Q: What does r2SCAN give for ZnNi2Co(10-10) [R-3m] (4.3 Å thick)?
A: The mean distance to the nearest neighbour is 2.392 Å, the distance between the film's outermost nuclei is 4.705 Å and the shortest distance between two atoms is 2.357 Å.

Q: What does PBEsol give for Sc3RhAl3Sn2 [P-62m] (remark: without LO-TO splitting)?
A: The highest zone-center phonon frequency is 367 cm-1.

Q: What does HSE06 give for SnPbSSe [Pm]?
A: The calculated smallest direct gap is 1.464 eV.

Q: What does PBEsol+DMFT give for a neutral Se vacancy defect in FeRb2Se2O6 [R-3m] (cell size N_atoms = 44)?
A: The largest lasting moment of a d shell in the paramagnet is 4.799 μB and the largest instantaneous moment of a d shell is 4.819 μB.

Q: What does AM05 give for Au2CuTe4 [C2/m]?
A: The density of states within about 0.2 eV of the Fermi level is 0.474 states/eV per atom.

Task: estimate the r2SCAN result for CrMo5W2N8 [P3m1].
Answer: density of states within about 0.4 eV of the Fermi level 0.449 states/eV per atom

Q: What does LDA give for a neutral S vacancy defect (next to 1 Hg and 3 Zn) in Zn3Hg2CdS6 [P3m1] (vs. pure elements, 48 atoms/cell) (remark: doubtful: it includes the strain energy of another functional's geometry)?
A: The formation energy is 2.7 eV.

Q: What does r2SCAN give for RbTeS2 [P1]?
A: The formation energy is -0.6 eV/atom.

Q: What does BEEF-vdW give for V3B2(101) [P4/mbm] (9.2 Å thick)?
A: The work function is 4.1 eV.

Q: What does MS1 give for a neutral Ta vacancy defect in Zn2RhTa [P4mm] (cell size N_atoms = 32)?
A: The density of states within about 0.4 eV of the Fermi level is 0.468 states/eV per atom.

Q: What does rev-vdW-DF2 give for a neutral S vacancy defect (site 1 of 3) in MoTaS3Se [P-3m1] (vs. pure elements, 36 atoms/cell) (remark: doubtful: it includes the strain energy of another functional's geometry)?
A: The formation energy is 3.7 eV.

Task: estimate the HSE06 result for a neutral In interstitial in Ca2AgIn5 [I4/mmm] (32-atom cell, from the pure elements) (remark: doubtful: it includes the strain energy of another functional's geometry).
Answer: formation energy -0.5 eV